DFT results

Calculations on a Zn atom (bonded to 4 O; 2.71 Å from the defect) at interstitial H (charge -1; as a hydroxyl; nearest metals Zn at 2.4 Å, Zn at 2.6 Å, Zn at 2.7 Å, Zn at 2.7 Å and Zn at 2.9 Å) in amorphous In-Zn oxide (In:Zn = 1:1) with r2SCAN (remark: not checked against measurements; a learned potential made the glass; it may ionize in a larger cell; metals trap two of the electrons, and in HSE06 such forms are almost never as stable as charge +1; includes a lasting rearrangement of the glass; without the cell's charged background, about 0.2 eV higher per unit of positive charge; with the core hole its sign may differ) yield a ΔE_B(Zn 1s, initial state) with respect to the pristine-film Zn average of -0.03 eV and an initial-state Zn 1s core-level shift (CLS) from the same atom's binding energy in the pristine structure of -0.08 eV.